Computed values

PET-OMat-S (machine-learned potential) predicts that La₆P₃As₂Bi (space group C2/m) has an atomic volume of 29.8 Å^3/atom.
DFT-PBEsol predicts that Ru₅CoNi₂ (space group I4/mmm) (at 16 GPa) has a magnetic moment per atom of 0.21 μB/atom.
DFT-PBEsol gives BaPbBi2 (space group Cmcm) a formation energy of -0.47 eV per atom.
DFT-r2SCAN gives TiNb₂Mn₃ (space group P4/mmm) a formation energy of -0.04 eV per atom.
optB86b-vdW predicts that SiMnSe4 (space group C2/m) (+0.5% biaxial strain in the (100) plane) has a magnetic moment per atom of 0.46 μB/atom.
DFT-r2SCAN predicts that Co₂PdSiO₄ (space group Fmm2) (+1.5% biaxial strain in the (001) plane) has a largest O–ligand distance in the first coordination shell of 1.642 Å and an out-of-plane strain ε⊥ for the (001) orientation of -2.235 %.
SCAN gives SiBi₄Te₇ (space group P3̄m1) (-0.75% biaxial strain in the (0001) plane) a calculated bandgap energy of 0.58 eV.
r2SCAN+D3(BJ) predicts that PtV₂S₆ (space group C2/m) (+1% uniaxial strain along [010]) has a cell parameter a of 11.68 Å, a b lattice parameter of 3.098 Å, a cell parameter along the c axis of 9.604 Å, a mass per unit volume of 5.166 g/cm³, an average nearest-neighbour interatomic distance of 2.343 Å and a shortest V–X distance (X in the first shell) of 2.362 Å.